First-principles data

## 2H-WS2:Cl (P63/mmc, 6.25% S-site substitution, [Cl] = 2.3×10²¹ cm⁻³), 3D bulk layered phase, charge-neutral ordered dopants, undoped r2SCAN+rVV10 cell, 3m dopant site, no spin-orbit
r2SCAN on r2SCAN+rVV10 geometries results
remark: the same calculation in HSE06 missed its lab check; another form is close in energy, and other methods may prefer it; the sampled k-points may miss some valleys
m*_opt (undoped host + jellium, same electron concentration): 0.640 m₀
bare plasma frequency ωp of the dopant-free host with equally many electrons in jellium: 2.23 eV

## bulk GaP (F-43m) in which 3.12% of the gallium sites are occupied by zinc (impurity density 7.7×10²⁰ cm⁻³), neutral dopants arranged periodically, fixed undoped r2SCAN cell, without spin-orbit interaction
TASK on r2SCAN geometries results
remark: the same calculation in HSE06 missed its lab check
optical mass m_opt of the pristine host in the rigid-band approximation (RBA) at equivalent hole doping: 0.436 m₀
bare plasma energy for the same number of holes in the rigid bands of the undoped host: 1.56 eV